Simulation summary

rhombohedral ordered Mg0.5Zn0.5Te in R3m, No. 160, (0001)-plane biaxial strain: -0.75%
functional: PET-OMat-S (machine-learned potential)
elastic strain energy: 0.819 meV atom⁻¹
mean in-plane normal stress in the tension-positive convention: -0.560 GPa

NaTlSSe in I212121
functional: MACE-MPA-0 (machine-learned potential)
remark: doubtful: it relaxed to a cell whose proportions differ from the given one's by over 8%; without LO-TO splitting
highest-frequency Γ mode without LO–TO splitting: 273 cm-1

tetragonal Ca2AlNbO6 in I4/m, No. 87
functional: optPBE-vdW
me*: 1.47 m₀

orthorhombic Na3HF2 in Immm, No. 71
functional: LDA
calculated direct gap Eg,dir: 5.045 eV

tetragonal Cs2SrF4 in I4/mmm, No. 139, (001)-plane biaxial strain: -0.5%
functional: r²SCAN
calculated direct gap Eg,dir: 6.554 eV

Mg2InBi in P4/mmm
functional: r²SCAN
average volume per atom: 24.9 A^3/atom

trigonal SbBP2 in P3m1, No. 156
functional: HSEsol
lowest zone-centre optic mode frequency (negative when imaginary): -40.39 cm-1

cubic Sc6Ga2O in Fm-3m, No. 225, at the lattice parameters of Sc6Al2O
functional: r²SCAN
average distance from each atom to its closest neighbor: 2.397 Å
avg. NN distance at the Ga site (12 neighbors): 3.121 Å

Ti2FeIr2CuGa2 in P-4m2
functional: MACE-MPA-0 (machine-learned potential)
bulk modulus B: 185 GPa

tetragonal MgLi2SnTe4 in I-4, No. 82, at a pressure of 2 GPa
functional: PBEsol
remark: without LO-TO splitting
highest-frequency Γ mode without LO–TO splitting: 377 cm-1

trigonal tribarium diantimonide in P-3m1, No. 164
functional: PBEsol
modulus of rigidity (Hill average): 13.34 GPa
Young's modulus (Voigt–Reuss–Hill average): 34.64 GPa
second-order elastic constant C11: 49.56 GPa
second-order elastic constant C12: 25.80 GPa
second-order elastic constant C13: 17.13 GPa
second-order elastic constant C33: 41.96 GPa

orthorhombic Ta2RuAl in Immm, No. 71
functional: r²SCAN
density of electronic states g(E) within roughly 0.2 eV on either side of the Fermi level: 0.639 states/eV per atom
average Fermi velocity: 4.121 10⁵ m/s
free-carrier plasma energy averaged over all directions: 4.743 eV
ρ × λ (directional average): 10.71 10⁻¹⁶ Ω m²

orthorhombic MgB2C2 in Pnnm, No. 58
functional: LDA
remark: doubtful: it includes the strain energy of another functional's geometry
enthalpy of formation: -0.16 eV atom⁻¹

tetragonal NbRh2Al in P4/mmm, No. 123
functional: HSE06
average volume per atom: 14.3 A^3/atom

cubic lithium arsenide in Fm-3m, No. 225
functional: PBEsol
remark: without LO-TO splitting
highest-frequency Γ mode without LO–TO splitting: 384 cm-1

orthorhombic TaPt2 in Immm, No. 71, at a pressure of 6 GPa
functional: r²SCAN
first-shell Ta bond distance (max.): 2.847 Å
volumetric strain: -2.069 %

NaAgAl2S4 in I-4, +2% biaxial strain in the (001) plane, other dimensions held
functional: HISS
calculated Eg: 4.03 eV

trigonal ordered In0.25Al0.75Sb0.25As0.75 in P3m1, No. 156, at the lattice parameters of GaAl3SbAs3
functional: HSE06
calculated direct gap Eg,dir: 1.227 eV

pyrite platinum pernitride, uniaxially strained by +0.75% along [001]
functional: r²SCAN
average volume per atom: 9.4 A^3/atom

rhombohedral ordered Zn0.25Cd0.75Te in R3m, No. 160
functional: r²SCAN
remark: without LO-TO splitting
highest-frequency Γ mode without LO–TO splitting: 181 cm-1

triclinic ordered SiSbTe1.5Se1.5 in P1, No. 1
functional: MACE-MPA-0+D3(BJ) (machine-learned potential)
modulus of rigidity (Hill average): 10.92 GPa
Young's modulus (Voigt–Reuss–Hill average): 28.28 GPa
frequency of the highest optical mode at Γ in the computed cell: 471.4 cm-1
E_mix (ref. SiSbTe3 and SiSbSe3, both R-3): 3.019 meV atom⁻¹
polycrystalline Poisson's ratio ν (Hill average): 0.294

CaAgPtGe2 in I-4m2
functional: PET-OMAD-S (machine-learned potential)
average volume per atom: 19.0 A^3/atom

orthorhombic Sc2TiRh3 in Cmmm, No. 65
functional: MACE-MPA-0 (machine-learned potential)
bulk modulus B: 145 GPa

tetragonal HfGeS in P4/nmm, No. 129
functional: MVS
calculated Eg: 0.00 eV